Simulation summary

We ran DFT (r2SCAN) on Be₂FrBO₃F₂ (R32) (-2% equibiaxial strain in (0001)) and found that its calculated minimum direct band gap is 6.036 eV.